formula, system, method, remark, segregation energy from its most stable site in bulk MoSi2 (negative if bound) (mean per solute atom) [eV]
O at the asymmetric 60° grain boundary (-9 3 4)/(-5 -1 20) in C11b MoSi2, "lowest-energy decoration found, 3.32 solute atoms per nm²", GGA-PBEsol, not checked against measurements; the solute changed the boundary's structure; a lower structure may exist, -3.13